Calculated properties

| Crystal | Symmetry | Case | Method | Remark | Result |
|---|---|---|---|---|---|
| TiTaIrNi5 | #25 | -0.5% biaxial strain in the (010) plane | r2SCAN meta-GGA | - | longest center-to-vertex distance in the Ir coordination polyhedron 2.645 angstrom; lattice strain Δd/d_0 of the (010) planes 0.478 % |
| In2Au4BiSb | #38 | +1.6% uniaxial strain along [010] | PET-OMAD-S (machine-learned potential) | - | volume per atom 21.8 Å3/atom |
| Ti4FeCu3 | P4/mmm | - | r2SCAN meta-GGA | doubtful | theoretical density 6.430 g/cm^3; average nearest-neighbor distance 2.623 angstrom; unit-cell parameter a 3.040 angstrom; c-axis length 12.24 angstrom; mean distance between the copper site and the 12 closest atoms 2.781 angstrom |
| V5Ge | #189 | on the lattice of Ti5Ge | DFT-LDA | - | density of states within about 0.2 eV of the Fermi energy 1.753 states/eV per atom |